r²SCAN run on lithium zinc fluorosulfate (LiZn(SO4)F) in Pnma finished: magnitude of e²qQ/h at the Zn site = 10.8 MHz, highest pure quadrupole resonance frequency of zinc = 2.90 MHz, EFG Vzz (S) = -0.63 ×10²¹ V/m², S quadrupolar asymmetry parameter ηQ = 0.63, magnitude of e²qQ/h at the S site = 1.06 MHz, highest pure quadrupole resonance frequency of sulfur = 0.563 MHz
r²SCAN run on BaAl2Sn2 in P4/nmm finished: minimum aluminum–tin bond distance d_min = 2.76 Å, minimum barium–tin bond distance d_min = 3.68 Å
r²SCAN run on HfCrGa5 in P4/mmm finished: formation energy from the elements = -0.2 eV atom⁻¹
r²SCAN run on ScZrS3 in P-6c2 finished: density of states at the Fermi level = 0.22 per eV per atom